{"compound": "tetragonal LuBaTe₂", "space_group": "P4/mmm", "method": "DFT (PBEsol)", "resistivity times mean free path, ρλ (mean over directions) [10⁻¹⁶ Ω m²]": 21.10, "resistivity times mean free path, ρλ (in the basal plane) [10⁻¹⁶ Ω m²]": 20.91, "resistivity times mean free path, ρλ (along c) [10⁻¹⁶ Ω m²]": 21.49, "Poisson's ratio (Hill average)": 0.298}
{"compound": "orthorhombic TaCs₃S₂Se₂", "space_group": "Fmm2", "system": "-1% biaxial strain in the (001) plane", "method": "HSE06 hybrid DFT", "remark": "without LO-TO splitting", "top optical phonon [cm-1]": 437}
{"compound": "tetragonal RuZr₂Mg₃", "space_group": "P4/mmm", "method": "DFT-LDA", "energy of formation [eV/atom]": -0.16}
{"compound": "trigonal Nb₄Zr₂C₃", "space_group": "P3̄m1", "method": "r2SCAN meta-GGA", "volume [Å³/atom]": 15.0}
{"compound": "cubic AlNaRb₂Cl₆", "space_group": "Fm3̄m", "method": "r2SCAN meta-GGA", "median energy of the optical transitions [eV]": 10.88}
{"compound": "hexagonal Ni₂Cr", "space_group": "P6₃/mmc", "method": "SevenNet-l3i5 (machine-learned potential)", "volume [Å³/atom]": 10.8}
{"compound": "Cu5NiSn3Sb3", "space_group": "R3", "method": "DFT (PBEsol)", "bulk modulus [GPa]": 97}
{"compound": "Sn2TaSe4Te2", "space_group": "C2/m", "system": "+0.5% biaxial strain in the (001) plane", "method": "r²SCAN+D3(BJ)", "density of states within about 0.2 eV of the Fermi level [states/eV per atom]": 0.311}
{"compound": "tetragonal SnPbIn₂Rb₂", "space_group": "P4mm", "system": "+1.8% shear strain between [001] and [110]", "method": "HSE06 hybrid DFT", "lowest optical phonon at the zone centre (negative if imaginary) [cm⁻¹]": 25.78}
{"compound": "cubic Cu₃Li", "space_group": "Pm3̄m", "method": "rev-vdW-DF2", "lowest optical phonon at the zone centre (negative if imaginary) [cm⁻¹]": 168.5}
{"compound": "hexagonal Ag₂B", "space_group": "P6₃/mmc", "method": "HSE06 hybrid DFT", "bulk modulus [GPa]": 105}
{"compound": "triclinic Sr₄AsP₁₁", "space_group": "P1", "method": "r2SCAN meta-GGA", "energy of formation [eV/atom]": -0.74}